Simulation summary

Calculations on AlNi$_{16}$O$_{32}$Si$_{7}$ (P-43m, no. 215) with r2SCAN+U yield a shear modulus μ of 103 GPa and a modulus of elasticity in tension of 267 GPa.
Calculations on O$_{5}$TaV (Cmcm, no. 63) with r2SCAN yield a shear modulus μ of 40 GPa and a modulus of elasticity in tension of 106 GPa.
Calculations on AsHf$_{4}$N$_{4}$Te (P2/c, no. 13) with r2SCAN yield a shear modulus μ of 71 GPa and a modulus of elasticity in tension of 184 GPa.
With r2SCAN, we obtain for FeIr$_{2}$Mg$_{2}$ (C2/m, no. 12) a shear modulus μ of 49 GPa and a modulus of elasticity in tension of 131 GPa.